According to rSCAN, Fe3NiSb4 (space group P2/m) (remark: doubtful: it includes the strain energy of another functional's geometry) has an enthalpy of formation of 0.08 eV per atom.
At the PBEsol level, a sheet of NbOTe shows a ⟨d_NN⟩ of 2.328 Å, a vertical distance between the top and bottom atoms of 2.942 Å, an a of 3.284 Å and an average Te-site bond length (4 nearest neighbors) of 2.827 Å.
At the PBE level, Cs3KRb2Cl3Br3 (space group Cmm2) (+3.6% biaxial strain in the (010) plane, other dimensions held) (remark: doubtful) shows a m_h* (harmonic average over directions) of 1.810 m_0.
At the LDA level, fluorite-type Sn2Pt (remark: without LO-TO splitting) shows a highest Γ-point phonon frequency of 146 cm^-1.